Computed values

We ran DD-PBE0 on HSE06 geometries on the point defect W_Si in diamond cubic Si [Fd-3m, cubic] (-1 charge state, electron spin 1/2, approximately tetragonal (D_2d) center) and found that its combined contribution of all silicon atoms to the net spin magnetisation is 0.18 electrons and its combined contribution of all tungsten atoms to the net spin magnetisation is 0.81 electrons.